With r2SCAN+rVV10, we obtain for monoclinic CsPb₂FeO₆ [C2/m, No. 12] a shear modulus of 21 GPa and a Young's modulus of 55 GPa.
Calculations on tetragonal LiLaBi₂ [P4/nmm, No. 129] with r2SCAN+rVV10 yield an energy of formation of -0.90 eV/atom.